{"compound": "clean wurtzite ZnO(10-10)", "system": "surface Zn atom (bonded to 2 O, and to Cl of the adsorbate; 0.1 Å above the adsorbate-free surface's top heavy atom) beside the adsorbed product of the step TiCl3* → TiCl2* + Cl* (earlier: TiCl4 dissociates at its bond to Cl), 0.75 nm⁻² coverage", "method": "PBEsol ΔSCF on r2SCAN+rVV10 geometries", "remark": "its lab check passed, but had no case like this; the product may have lower forms", "binding energy offset of the zinc 2p3/2 photoemission peak from the substrate's own peak [eV]": 1.41}